We ran r2SCAN+rVV10 on the reaction O-H* + Si(nPr)(OMe)3 → O-Si(OMe)3* + C3H8 (first ligand exchange) on α-cristobalite SiO2(101) with 4.9 single Si-OH groups per nm² (1.63 nm² cell) and found that its QTAIM (Bader) charge of the reacting O atom at the transition state is -1.56 e, its QTAIM (Bader) charge of the reacting H atom at the transition state is 0.47 e, its QTAIM (Bader) charge of the reacting Si atom at the transition state is 3.25 e and its QTAIM (Bader) charge of the reacting C atom at the transition state is -0.68 e.